At the HSE06 ΔSCF on r2SCAN+rVV10 geometries level, a C atom (in C12H16HfN; bonded to 3 C and Hf; one of 2 alike) of the adsorbed product of the step O-Hf(MeCp)2(OMe)* + NH3 → O-Hf(MeCp)2(NH2)* + MeOH (earlier: Hf(MeCp)2Me(OMe) binds at O-H and loses Me as CH4) on SiO₂(101) (α-cristobalite, single SiOH: 4.9 nm⁻²) (surface coverage 0.61 nm⁻²) (remark: its lab check passed, but had no case like this; the product may have lower forms) shows a C 1s BE (vs. E_vac of the adsorbate-free surface, one-point calibration to experiment) of 290.55 eV. At the r2SCAN on r2SCAN+rVV10 geometries level, a surface N atom (bonded to 3 Si, and to Zn of the adsorbate; 1.7 Å below the adsorbate-free surface's top heavy atom) beside reacted ZnEt2 (split into C2H5Zn (on N and Si) and C2H5 (on Si)) on bare (0001) β-Si₃N₄ (surface coverage 0.67 nm⁻²) (remark: the surface is metastable, as it has a lower form; other products may be lower) shows a ground-state Bader charge of N of -2.26 e and an atoms-in-molecules (AIM) charge on N with the core vacancy present and its charge counted of -1.72 e.